Calculated properties

HSE06 on r²SCAN geometries run on a-InGaZnO (In:Ga:Zn = 1:2:1), O atom (bonded to 1 In, 1 Ga and 1 Zn; 2.90 Å from the defect) at an O vacancy holding one H (charge -1; as H on metal; the missing O was bonded to 1 In and 2 Ga; nearest metals Ga at 1.9 Å, In at 2.0 Å, Ga at 2.5 Å, Zn at 2.7 Å and In at 3.1 Å) (remark: such values missed their lab check; a learned potential made the glass; metals trap two of the electrons, and in HSE06 such forms are almost never as stable as charge +1; includes a lasting rearrangement of the glass) finished: C_Q (e²qQ/h) of ¹⁷O = 5.12 MHz
HSE06 on r²SCAN geometries run on amorphous In-Ga-Zn oxide (In:Ga:Zn = 4:1:1), O atom (bonded to 3 In and 1 Ga; 2.39 Å from the defect) at interstitial H (charge -1; as a hydroxyl; nearest metals In at 2.6 Å, In at 2.7 Å, In at 2.8 Å, Zn at 3.2 Å and In at 3.2 Å) (remark: such values missed their lab check; a learned potential made the glass; it may ionize in a larger cell; metals trap two of the electrons, and in HSE06 such forms are almost never as stable as charge +1) finished: C_Q (e²qQ/h) of ¹⁷O = -5.02 MHz